Calculated properties

BaBSe₃ (C2/m) by r²SCAN+rVV10 => imaginary dielectric function ε2 (interband only) at 3 eV 0.28, imaginary dielectric function ε2 (interband only) at 5 eV 3.5
CaGaBi2 (P4/nmm) by r²SCAN+rVV10 => occupied Bi 6p band center relative to the Fermi level -2.73 eV
Ba₂Pt₃AuIn₄ (P4̄m2) by r2SCAN meta-GGA => average Bader volume of Ba 26.3 Å^3, average Bader volume of Pt 29.3 Å^3, average Bader volume of Au 26.4 Å^3, average Bader volume of In 20.9 Å^3
Sc₆Mg₂C (Fm3̄m) by r2SCAN meta-GGA => closest Sc–C contact distance 2.25 Å, closest Sc–Mg contact distance 3.27 Å